Calculated properties

SevenNet-l3i5 (machine-learned potential) predicts that Ti3Ni4Ge2Sn2 (Immm) has a highest Γ-point phonon frequency of the simulation cell of 338.8 cm⁻¹. HISS gives a neutral zirconium vacancy (VZr) (site 1 of 2) in TiZr₂GeO₈ (P1) (36 atoms per supercell) a theoretical maximum gap around the Fermi energy of 3.509 eV, a theoretical energy gap between occupied and unoccupied states of 3.509 eV, a total magnetization of the cell of 4 Bohr magnetons and a largest on-site spin moment of 1.200 Bohr magnetons. DFT-PBEsol predicts that the (001) surface of Ni₂PtCo₃ (I4₁/amd) (thickness t = 5.3 Å) has a mean nearest-neighbour distance of 2.503 angstrom, a height difference between the highest and lowest nuclei in the film of 3.506 angstrom and a separation of the closest pair of atoms of 2.501 angstrom. SOGGA gives a (100) film of BaZn2InSn (about 9 Å thick (on the ordered crystal's own axes), with Ag for the outermost In) a DOS near E_F (about ±0.2 eV) of 0.430 states/eV per atom.